First-principles data

NASICON-type NaSn2(PO4)3 [R-3, #148] was studied in r²SCAN, where its electronic permittivity equals 2.66, its ionic permittivity equals 4.28, its refractive index equals 1.63, its birefringence equals 0.007, its reflectance below the gap equals 0.057 and its electronic polarisability equals 20.2 Å³ per formula unit.